* SnSi6C (P-42m), +2.4% biaxial strain in the (001) plane, other dimensions held: SCAN+rVV10 energy relative to the unstrained cell 15.40 meV/atom, mean in-plane stress, positive in tension 5.192 GPa